Compound & Space group & Theory & Bulk modulus [GPa] \\
\hline
TaAu2Cu & P4mm & PBEsol & 187 \\
SnAlScZnN$_4$ & No. 6 & PBEsol & 156 \\
Mo3MnAl2C2 & P3m1 & PBEsol & 201 \\
Ni$_6$SnMn & No. 225 & r2SCAN & 181 \\
NbTaHf & No. 107 & PBEsol & 150 \\
ScLa$_5$As$_2$S & No. 8 & r2SCAN & 47 \\
AlZnCuCa & No. 160 & PET-OMAD-S (machine-learned potential) & 53 \\
SrPb5Te6 & P-31m & SevenNet-l3i5 (machine-learned potential) & 35 \\
Pt$_4$RuCr & No. 38 & PET-OMat-S (machine-learned potential) & 221 \\
PtCa$_2$Si & No. 11 & r2SCAN & 56 \\
In3Ga5Se4S4 & Pm & PET-OMat-S+D3(BJ) (machine-learned potential) & 31 \\
ScYC$_3$N$_6$ & No. 8 & PBEsol & 115 \\
MoTi$_5$C$_6$ & No. 12 & PET-OMat-S (machine-learned potential) & 265 \\
Y$_2$TeS & No. 160 & PBEsol & 83 \\
Mo$_2$V$_3$ZrN$_6$ & No. 156 & MACE-MPA-0 (machine-learned potential) & 330 \\
RbBaRhF6 & F-43m & SevenNet-0 (machine-learned potential) & 37 \\